Calculated properties

At the PBEsol level, LaNiSiN in No. 129 shows a C33 of 288.0 GPa, a C44 of 78.41 GPa, a Poisson's ratio from the Hill-averaged bulk and shear moduli of 0.296, a longitudinal acoustic velocity (polycrystalline average) of 6.066 km s⁻¹, a polycrystalline shear wave velocity of 3.263 km s⁻¹ and an elastic-constant Debye temperature TD of 440.7 K.

At the r2SCAN level, Cr4AuGaC2 in No. 187 shows a C33 of 340.9 GPa, a C44 of 73.73 GPa, a Poisson's ratio from the Hill-averaged bulk and shear moduli of 0.306, a longitudinal acoustic velocity (polycrystalline average) of 6.019 km s⁻¹, a polycrystalline shear wave velocity of 3.179 km s⁻¹ and an elastic-constant Debye temperature TD of 471.3 K.

At the PBEsol level, RuNiSi in No. 156 shows a C33 of 402.4 GPa, a C44 of 79.13 GPa and a Poisson's ratio from the Hill-averaged bulk and shear moduli of 0.381.

According to PBEsol, Sr2CaBN3 in P4/mmm has a C33 of 105.8 GPa, a C44 of 10.26 GPa and a Poisson's ratio from the Hill-averaged bulk and shear moduli of 0.346.

According to PBEsol, Mg5Zr4 in No. 139 has a C33 of 77.20 GPa, a C44 of 55.00 GPa, a Poisson's ratio from the Hill-averaged bulk and shear moduli of 0.275, a longitudinal acoustic velocity (polycrystalline average) of 5.007 km s⁻¹, a polycrystalline shear wave velocity of 2.791 km s⁻¹ and an elastic-constant Debye temperature TD of 329.3 K.

According to PBEsol, Ti3VCN3 in No. 160 has a C33 of 552.5 GPa, a C44 of 228.3 GPa, a Poisson's ratio from the Hill-averaged bulk and shear moduli of 0.219, a longitudinal acoustic velocity (polycrystalline average) of 10.18 km s⁻¹, a polycrystalline shear wave velocity of 6.107 km s⁻¹ and an elastic-constant Debye temperature TD of 960.5 K.